Computed values

With DFT-r2SCAN, we obtain for NiWS4 in P2/c a formation energy of -0.4 eV per atom.
With RPA@PBEsol, we obtain for Co2Fe4MnNi in I4/mmm (remark: doubtful: it includes the strain energy of another functional's geometry) a formation energy of 0.0 eV per atom.
With OFR2, we obtain for Co3CuAl4 in P4/mmm (remark: doubtful: it includes the strain energy of another functional's geometry) a formation energy of -0.5 eV per atom.
Calculations on GaLuSn2 in P4/nmm with DFT-r2SCAN yield a formation energy of -0.3 eV per atom.